r2SCAN run on DyMg2Rh3 (P4/mmm, no. 123) finished: density = 8.79 g/cm³, energy above competing phases = 38 meV/atom, states at Fermi level = 0.40 per eV per atom